Calculated properties

crystal; symmetry; system; theory; remark; result
reaction SiH3SiH2* → SiH3* + SiH2* on Ni-terminated δ-Ni2Si(100) (axes b < a < c) precovered with 13.4 Si per nm²; -; 1.05 nm² cell; optB88-vdW//rev-vdW-DF2; "the same calculation in rev-vdW-DF2 missed its lab check on clean surfaces' barriers; the surface itself rearranges; the clean surface was searched harder than the layer; the clean surface's value is doubtful"; ΔETS relative to the clean surface (gas-phase reference for both) 2.56 eV
surface reaction CH3C(CH)NCHCH(a) → CH3CCH(a) + CHCHN(a) on NiSi(010) terminated by both Ni and Si atoms (cell with b < a < c); -; -; rev-vdW-DF2; this method missed its lab check; forward activation barrier from the adsorbed reactant 1.17 eV
Y,V-codoped polar orthorhombic HfO2 (Pca2₁) with 9.38% Y and 9.38% V on the cation sites; -; stress-free, one quasi-random Hf26Y3V3O64 cell, single domain, axis 1 the long one and 3 along the polarization as counted from fluorite; HSE06; "not checked against measurements; the polar phase is strongly distorted"; effective thin-film piezoelectric constant d33,f, clamped in plane, along c -14.33 pm/V
zinc-blende InP; F-43m; N on P's site next to O on P's site, charge +1, Cs symmetry; PBEsol at r2SCAN's lattice; the structure may be metastable in r2SCAN; "length of the shortest N–In bond at the defect center in a supercell of 64 lattice sites with single-k-point sampling 2.169 Å; mean bond length d_O–In from the defect O to its 3 nearest In atoms (64-atom host supercell, 1×1×1 k-mesh) 2.209 Å"
amorphous phase of Hf2Si2O5N2; -; reaction Si-O + H2 → Si-H + H-O of one molecule with one Si-O bond, at one 1.63 Å bond picked for a low product, with the attacked Si bonded to 1 O and 3 N, and the leaving O to 1 Si and 2 Hf at angles of 123° and 126° to the bond; r2SCAN+rVV10; "this method missed its lab check on reaction energies; a learned potential made the glass; other bonds change too; the search is unsure in glasses with a metal"; "reaction free energy (25 °C, 1 bar of each gas) 0.58 eV; reaction free energy (400 °C, 1 bar of each gas) 1.05 eV; reaction free energy (900 °C, 1 bar of each gas) 1.69 eV"
alpha-quartz germanium(IV) oxide; P3121; Y–vacancy complex (Y_Ge–V_O), charge 0, spin 1/2, about C1 symmetry, nucleus: O with 2 Ge at 1.74 to 1.76 Å, 3.36 Å from the atom with the most spin; r2SCAN on HSE06 geometries; "this charge is never the stable one; in a test radical the isotropic part was over 25% off the all-electron value"; "¹⁷O isotropic hyperfine coupling constant -8.93 MHz; anisotropic part b of the ¹⁷O hyperfine interaction (A∥ = a_iso + 2b) -2.70 MHz"
free-standing (001) slab of monoclinic (P21/c) Hf0.5Zr0.5O2 with 6 cation layers; -; Hf and Zr in alternate planes, 2×1 cell, bare, doped with 2 Lu for Hf and 1 O vacancy per 53 Å² cell, dopants in the second cation layer at the face with the lower vacuum level before doping; r2SCAN+rVV10; not checked against measurements; "Lu doping energy relative to bixbyite Lu2O3 as reactant and monoclinic HfO2 as product 0.485 eV per Lu; vacuum-level offset relative to its undoped value (high-E_vac face minus low-E_vac face, labelled prior to doping) -0.60 eV"
amorphous In-Ga-Zn oxide (In:Ga:Zn = 3:2:1); -; "O atom (bonded to 2 Ga and 1 Zn; 3.59 Å from the defect) at interstitial H (charge -1; as a hydroxyl; nearest metals In at 2.5 Å, In at 2.6 Å, Ga at 2.6 Å, In at 2.6 Å and In at 2.8 Å)"; r2SCAN; "not checked against measurements; a learned potential made the glass; it may ionize in a larger cell; metals trap two of the electrons, and in HSE06 such forms are almost never as stable as charge +1; without the cell's charged background, about 0.2 eV higher per unit of positive charge; with the core hole its sign may differ"; "O 1s binding energy shift in the initial-state approximation, relative to the O mean in the pristine film 0.27 eV; change in the atom's initial-state O 1s binding energy on introducing the defect -0.03 eV"
dissociation of adsorbed HCOOH into adsorbed CHOH and O on Rh(111) with 1.3 preadsorbed Cp ligands per nm²; -; 1.57 nm² cell; r2SCAN+rVV10//rev-vdW-DF2; "the same calculation in rev-vdW-DF2 missed its lab check on clean surfaces' barriers; the slab's lower magnetic state isn't used"; "forward activation barrier from the adsorbed reactant 0.94 eV; reverse activation barrier from the separately adsorbed products 0.87 eV"
interstitially incorporated In in amorphous TiO2; -; Fermi level at mid-gap; DD-PBE0 on r2SCAN geometries; "not checked against measurements; a learned potential made the glass"; most stable charge state 3 e
gas-phase oxidative addition Pt(CH3)2(cod) + CH3CH2I → Pt(C2H5)(CH3)2(cod)I; -; cod: 1,5-cyclooctadiene; ωB97M-V//ωB97X-D3(BJ); -; "Eckart κ(T) for the highest transition state at T = 100 °C 1.1; Eckart κ(T) for the highest transition state at T = 200 °C 1; Eckart κ(T) for the highest transition state at T = 300 °C 1; Eckart κ(T) for the highest transition state at T = 400 °C 1"
the gas-phase ligand exchange MoI4 + SiH2Cl2 → MoHI3 + SiHCl2I; -; -; ωB97X-D3(BJ) (ωB97X-V for some structures); -; "ΔS‡(298 K, 1 bar) from separated reactants on the triplet surface -169.8 J/(mol K); zero-point vibrational energy (ZPVE) contribution to the enthalpy of activation from the isolated reactants on the triplet surface 2.1 kJ/mol"
an O vacancy with added H near the interface of amorphous Al2O3 on amorphous SiO2; -; 5.2 Å into the amorphous Al2O3 from interface 1; HSE06; "one site in one model; includes a wider rearrangement of the stack; the carrier is trapped on other atoms nearby; its depth differs with its charge; not checked against measurements"; energy required to remove the H atom to a free neutral atom at fixed defect charge +1 3.56 eV
hydroxylated (0001) slab of hexagonal La2O3 (OH coverage: 10.0 nm⁻²); -; "surface O atom (bonded to H and 2 La; accepting an H bond from O; 0.2 Å above the adsorbate-free surface's top heavy atom) beside intact adsorbed MeOH, coverage 0.83 per nm²"; PBEsol ΔSCF on r2SCAN+rVV10 geometries; "its lab check passed, but had no case like this; one of several forms of this termination; the surface is metastable, as it has a lower form; a bond of the surface opens; a little less sure, as it converged slowly"; O 1s binding energy (referenced to the vacuum level of the adsorbate-free surface, calibrated to one measured line) 534.92 eV
gallium mononitride (GaN); -; B–P complex (B_Ga–P_N), charge +1, spin 1/2, about Cs symmetry, nucleus: B with 3 N at 1.57 to 1.58 Å and 1 P at 2.15 Å, part of the defect, 2.15 Å from the atom with the most spin; HSE06; this charge is never the stable one; "nuclear quadrupole coupling constant of ¹¹B 2.17 MHz; EFG asymmetry parameter η 0.02; local spin population from Voronoi analysis 0.058 electrons; s-projected spin magnetization within the atom's PAW sphere -0.003 electrons; PAW-sphere p spin population of the atom 0.017 electrons"
amorphous In2O3; -; O atom (bonded to 4 In at 2.22 to 2.32 Å), defect-free, quenched sample 5; LAK on r2SCAN geometries; "such values missed their lab check; a learned potential made the glass; the sign means little, as η is near 1"; ¹⁷O QCC (C_Q) 2.08 MHz